Simulation summary

Hf2Al (I4/mcm, No. 140), at the r2SCAN equilibrium geometry / r²SCAN + SOC + Boltzmann transport with a constant mean free path (remark: the same calculation in r2SCAN missed its lab check; so anisotropic that a polycrystal's value can lie far from the mean) / apparent carrier concentration from the magnitude of the mean Hall coefficient at 295 K: 3.81 ×10²² cm⁻³ / μ_H(295 K) per nm of mean free path: 1.19 cm²/(V s)
Ir6Sn5B2 (P-62m, No. 189), at the r2SCAN equilibrium geometry / r²SCAN + Boltzmann transport with a constant mean free path (remark: this method missed its lab check; the bands' parts of the mean Hall coefficient nearly cancel, so unequal scattering could change even its sign) / apparent carrier concentration from the magnitude of the mean Hall coefficient at 295 K: 3.99 ×10²² cm⁻³ / μ_H(295 K) per nm of mean free path: 0.544 cm²/(V s)
Sc3SnC (Pm-3m), r2SCAN structure / r²SCAN + Boltzmann transport with a constant mean free path (remark: this method missed its lab check) / apparent carrier concentration from the magnitude of the mean Hall coefficient at 295 K: 1.61 ×10²² cm⁻³ / μ_H(295 K) per nm of mean free path: 1.96 cm²/(V s)
La2Rh2In (P4/mbm, No. 127), at the r2SCAN equilibrium geometry / PBEsol + Boltzmann transport with a constant mean free path (remark: the same calculation in r2SCAN missed its lab check) / apparent carrier concentration from the magnitude of the mean Hall coefficient at 295 K: 1.56 ×10²² cm⁻³ / μ_H(295 K) per nm of mean free path: 1.70 cm²/(V s)
LaIr2Si2 (P4/nmm, No. 129), at the r2SCAN equilibrium geometry / HSE06 + Boltzmann transport with a constant mean free path (remark: the same calculation in r2SCAN missed its lab check; so anisotropic that a polycrystal's value can lie far from the mean) / apparent carrier concentration from the magnitude of the mean Hall coefficient at 295 K: 2.41 ×10²² cm⁻³ / μ_H(295 K) per nm of mean free path: 1.70 cm²/(V s)
ZrCuSi2 (P4/nmm), r2SCAN structure / PBEsol + Boltzmann transport with a constant mean free path (remark: the same calculation in r2SCAN missed its lab check) / apparent carrier concentration from the magnitude of the mean Hall coefficient at 295 K: 1.30 ×10²² cm⁻³ / μ_H(295 K) per nm of mean free path: 3.08 cm²/(V s)
Rb3Au7 (Cmmm), r2SCAN structure, axes a < c < b / PBEsol + Boltzmann transport with a constant mean free path (remark: the same calculation in r2SCAN missed its lab check; so anisotropic that a polycrystal's value can lie far from the mean) / apparent carrier concentration from the magnitude of the mean Hall coefficient at 295 K: 6.55 ×10²² cm⁻³ / μ_H(295 K) per nm of mean free path: 0.286 cm²/(V s)
Ti2AlN (P63/mmc), r2SCAN structure / LAK + Boltzmann transport with a constant mean free path (remark: the same calculation in r2SCAN missed its lab check) / apparent carrier concentration from the magnitude of the mean Hall coefficient at 295 K: 7.90 ×10²² cm⁻³ / μ_H(295 K) per nm of mean free path: 0.580 cm²/(V s)
BaCu (P6_3/mmc, No. 194), at the r2SCAN equilibrium geometry / r²SCAN + Boltzmann transport with a constant mean free path (remark: this method missed its lab check; without dispersion, so weakly bound layers or chains may lie too far apart; the bands' parts of the mean Hall coefficient nearly cancel, so unequal scattering could change even its sign) / apparent carrier concentration from the magnitude of the mean Hall coefficient at 295 K: 1.58 ×10²² cm⁻³ / μ_H(295 K) per nm of mean free path: 1.24 cm²/(V s)
MgGa2 (Pbam, No. 55), crystal structure from r2SCAN, cell edges c, a, b in order of increasing length / PBEsol + Boltzmann transport with a constant mean free path (remark: the same calculation in r2SCAN missed its lab check; so anisotropic that a polycrystal's value can lie far from the mean) / apparent carrier concentration from the magnitude of the mean Hall coefficient at 295 K: 2.24 ×10²² cm⁻³ / μ_H(295 K) per nm of mean free path: 1.68 cm²/(V s)
RbTe6 (C2/c, No. 15), crystal structure from r2SCAN, cell edges b, a, c in order of increasing length / PBEsol + Boltzmann transport with a constant mean free path (remark: the same calculation in r2SCAN missed its lab check; without dispersion, so weakly bound layers or chains may lie too far apart; so anisotropic that a polycrystal's value can lie far from the mean; numerically unsure, as it hardly conducts in one direction) / apparent carrier concentration from the magnitude of the mean Hall coefficient at 295 K: 0.0601 ×10²² cm⁻³
SrNi2P4 (Fddd, No. 70), r2SCAN-relaxed structure, a < b < c / r²SCAN + Boltzmann transport with a constant mean free path (remark: this method missed its lab check; the bands' parts of the mean Hall coefficient nearly cancel, so unequal scattering could change even its sign) / apparent carrier concentration from the magnitude of the mean Hall coefficient at 295 K: 6.29 ×10²² cm⁻³ / μ_H(295 K) per nm of mean free path: 0.405 cm²/(V s)
Ta4AlC3 MAX phase, at the r2SCAN equilibrium geometry / r²SCAN + SOC + Boltzmann transport with a constant mean free path (remark: the same calculation in r2SCAN missed its lab check) / apparent carrier concentration from the magnitude of the mean Hall coefficient at 295 K: 1.23 ×10²² cm⁻³ / μ_H(295 K) per nm of mean free path: 2.54 cm²/(V s)
LuNiAl2 (Cmcm, No. 63), DFT-r2SCAN optimised structure, a_0 < c_0 < b_0 / PBEsol + Boltzmann transport with a constant mean free path (remark: the same calculation in r2SCAN missed its lab check; so anisotropic that a polycrystal's value can lie far from the mean) / apparent carrier concentration from the magnitude of the mean Hall coefficient at 295 K: 2.19 ×10²² cm⁻³ / μ_H(295 K) per nm of mean free path: 1.72 cm²/(V s)
SrCu2Ge2 (I4/mmm, No. 139), at the r2SCAN equilibrium geometry / r²SCAN + Boltzmann transport with a constant mean free path (remark: this method missed its lab check; the bands' parts of the mean Hall coefficient nearly cancel, so unequal scattering could change even its sign) / apparent carrier concentration from the magnitude of the mean Hall coefficient at 295 K: 9.90 ×10²² cm⁻³ / μ_H(295 K) per nm of mean free path: 0.485 cm²/(V s)
YIrSi (Pnma, No. 62), crystal structure from r2SCAN, cell edges b, a, c in order of increasing length / PBEsol + Boltzmann transport with a constant mean free path (remark: the same calculation in r2SCAN missed its lab check; the mean Hall coefficient's sign depends on the scattering that is assumed) / apparent carrier concentration from the magnitude of the mean Hall coefficient at 295 K: 10.1 ×10²² cm⁻³ / μ_H(295 K) per nm of mean free path: 0.236 cm²/(V s)
Ca5Pt2 (C2/c), r2SCAN structure, axes b < c < a / HSE06 + Boltzmann transport with a constant mean free path (remark: the same calculation in r2SCAN missed its lab check) / apparent carrier concentration from the magnitude of the mean Hall coefficient at 295 K: 1.31 ×10²² cm⁻³ / μ_H(295 K) per nm of mean free path: 1.81 cm²/(V s)
D03 LaMg3, at the r2SCAN equilibrium geometry / PBEsol + Boltzmann transport with a constant mean free path (remark: the same calculation in r2SCAN missed its lab check) / apparent carrier concentration from the magnitude of the mean Hall coefficient at 295 K: 3.20 ×10²² cm⁻³ / μ_H(295 K) per nm of mean free path: 1.16 cm²/(V s)
ordered Mg0.5Cd0.5Ag (Fm-3m, No. 225), at the r2SCAN equilibrium geometry / r²SCAN + SOC + Boltzmann transport with a constant mean free path (remark: the same calculation in r2SCAN missed its lab check) / apparent carrier concentration from the magnitude of the mean Hall coefficient at 295 K: 10.4 ×10²² cm⁻³ / μ_H(295 K) per nm of mean free path: 0.637 cm²/(V s)
Os2B3 (P6_3/mmc, No. 194), at the r2SCAN equilibrium geometry / r²SCAN + SOC + Boltzmann transport with a constant mean free path (remark: the same calculation in r2SCAN missed its lab check) / apparent carrier concentration from the magnitude of the mean Hall coefficient at 295 K: 1.80 ×10²² cm⁻³ / μ_H(295 K) per nm of mean free path: 2.15 cm²/(V s)
ZrPtAl (P-62c), r2SCAN structure / LAK + Boltzmann transport with a constant mean free path (remark: the same calculation in r2SCAN missed its lab check; so anisotropic that a polycrystal's value can lie far from the mean) / apparent carrier concentration from the magnitude of the mean Hall coefficient at 295 K: 0.748 ×10²² cm⁻³ / μ_H(295 K) per nm of mean free path: 3.42 cm²/(V s)
Heusler YPd2Sn, at the r2SCAN equilibrium geometry / r²SCAN + Boltzmann transport with a constant mean free path (remark: this method missed its lab check; the lattice has imaginary phonons at 295 K in one or more functionals) / apparent carrier concentration from the magnitude of the mean Hall coefficient at 295 K: 1.75 ×10²² cm⁻³ / μ_H(295 K) per nm of mean free path: 2.50 cm²/(V s)
tantalum dihydride (TaH2) (Fm-3m, No. 225), at the r2SCAN equilibrium geometry / HSE06 + Boltzmann transport with a constant mean free path (remark: the same calculation in r2SCAN missed its lab check) / apparent carrier concentration from the magnitude of the mean Hall coefficient at 295 K: 3.75 ×10²² cm⁻³ / μ_H(295 K) per nm of mean free path: 2.23 cm²/(V s)
titanium monosulfide (TiS) (P-6m2, No. 187), at the r2SCAN equilibrium geometry / HSE06 + Boltzmann transport with a constant mean free path (remark: the same calculation in r2SCAN missed its lab check) / apparent carrier concentration from the magnitude of the mean Hall coefficient at 295 K: 0.156 ×10²² cm⁻³ / μ_H(295 K) per nm of mean free path: 3.98 cm²/(V s)